First-principles data

mBJ predicts that K2YBiS4 (P2/m, no. 10) has an electron band mass of 0.52 m₀.
DFT (LDA) gives LiScHf2O6 (R3) an electron band mass of 1.62 m₀.
mBJ predicts that Sc2GeS4 (Fd-3m, no. 227) has an electron band mass of 0.78 m₀.
r2SCAN+rVV10 predicts that C22H10Cl4N2 (P-1, no. 2) (under 4 GPa) has an electron band mass of 1.17 m₀.
DFT (r2SCAN) gives Ba3SrNb2O9 (P-3m1) (-1.2% uniaxial strain along [11-20]) (remark: doubtful: the result may have an error that comes from the set-up or the analysis) an electron band mass of 0.83 m₀.
rVV10 predicts that C14H4S12 (P-1, no. 2) (biaxially strained by -1% in the (001) plane) has an electron band mass of 2.51 m₀.
DFT-PBEsol predicts that PbNb2O6 (Pmma, no. 51) has an electron band mass of 0.64 m₀.
DFT (r2SCAN) gives a sheet of Hg6TeS3Se2 (+1.6% biaxial strain in its plane) an electron band mass of 0.24 m₀.
DFT-PBEsol predicts that Cd5SeTe4 (I-4m2, no. 119) has an electron band mass of 0.05 m₀.
DFT (r2SCAN) gives MgZn3S3Te (R3m, no. 160) an electron band mass of 0.18 m₀.
DFT (r2SCAN) predicts that In3Al2P3As2 (R3m, no. 160) (under 2 GPa) (remark: doubtful) has an electron band mass of 0.11 m₀.
MS0 predicts that TlLiHgTe2 (I-4m2, no. 119) (remark: doubtful) has an electron band mass of 0.13 m₀.
MS1 predicts that KAg3CdC6N6 (P312, no. 149) (biaxially strained by +1% in the (0001) plane) has an electron band mass of 0.62 m₀.
DFT (LDA) gives C6H6O7 (P212121, no. 19) (under 1 GPa) (remark: doubtful) an electron band mass of 5.49 m₀.
hybrid DFT (HSE06) gives Ir2BiAsS2 (P21, no. 4) an electron band mass of 0.64 m₀.
hybrid DFT (HSE06) gives Hg3Be5S7Se (P3m1, no. 156) an electron band mass of 0.32 m₀.